- glassy TiSi2O6, reaction Ti-O + NH3 → Ti-NH2 + H-O of one molecule with one Ti-O bond, at one 2.18 Å Ti–O bond chosen for a low-energy product, with the attacked Ti bonded to 6 O and the leaving O bonded to 3 Ti at 92° and 98° to the bond, in the product: r2SCAN+rVV10 (remark: a learned potential made the glass; other bonds change too) net atomic charge on the attacked Ti (Bader) 2.30 e, Bader charge q(O) of the leaving atom -1.25 e, QTAIM charge of the molecule's N atom -1.36 e, Bader charge q(H) of the transferred atom 0.66 e
- glassy TiO2, reaction Ti-O + CH3OH → Ti-OCH3 + H-O of one molecule with one Ti-O bond, in the absence of the molecule, at one typical unreacted 1.97 Å bond, where the Ti to be attacked has 6 O ligands and the leaving O binds 3 Ti at 102° and 145° to that bond: r2SCAN+rVV10 (remark: a learned potential made the glass) net atomic charge on the attacked Ti (Bader) 2.37 e, Bader charge q(O) of the leaving atom -1.15 e